SiGeN2O (P21) was studied in MACE-MPA-0 (machine-learned potential), where its energy of mixing from Si2N2O and Ge2N2O in the Cmc21 structure equals 0.818 meV/atom. Si3GeN4O2 (P1) was studied in PBE (remark: doubtful: it includes the strain energy of another functional's geometry), where its energy of mixing from Si2N2O and Ge2N2O in the Cmc21 structure equals 3.211 meV/atom.